Calculated properties

According to r2SCAN+rVV10, a polar o-phase (Pca21) ZrO2 (010) film with 4 layers of metal ions and vacuum on both sides (polar axis c, with 2 H2O taken up on each face per 27 Å² cell) (remark: not checked against measurements; it may have no barrier to the lower form; only metastable) has a ⟨d_M–O⟩ for surface μ_4-O of 2.18 Å, an average Bader charge on surface O atoms bonded to 4 cations of -1.35 e, an average metal–OH bond length of surface μ_1-OH of 2.00 Å, a mean Bader charge of surface μ_1-OH of -0.66 e, an average M–OH bond length for surface OH coordinated to 2 cations of 2.17 Å and a mean net Bader charge of OH bridging 2 cations at the surface of -0.69 e. At the r2SCAN+rVV10 level, a polar o-phase (Pca21) HfO2 (010) film with 6 layers of metal ions and vacuum on both sides (polar axis c, with 2 × (O added as a peroxide) on each face per 26 Å² cell) (remark: not checked against measurements) shows a mean cation–O bond length for 4-coordinate O on the higher-vacuum-level side of 2.17 Å, a mean Bader charge on O atoms coordinated to 4 cations on the higher-vacuum-level face of -1.33 e, a mean bond length of peroxide O bound to 1 cation (at the face with the higher vacuum level) of 1.96 Å, a mean Bader charge of peroxide O bound to 1 cation (at the face with the higher vacuum level) of -0.59 e, a mean bond length of peroxide O bound to 2 cations (at the face with the higher vacuum level) of 2.13 Å and a mean Bader charge of peroxide O bound to 2 cations (at the face with the higher vacuum level) of -0.65 e. According to r2SCAN+rVV10, a free-standing Hf0.5Zr0.5O2 slab (parent phase: monoclinic P21/c, orientation: (001), cation layers: 6) (Hf and Zr in alternate planes, with 1 × (O replaced by NH) on each face per 27 Å² cell) (remark: not checked against measurements; sensitive to the arrangement of H) has a mean cation–O bond length for 4-coordinate O on the higher-vacuum-level side of 2.23 Å and a mean Bader charge on O atoms coordinated to 4 cations on the higher-vacuum-level face of -1.37 e.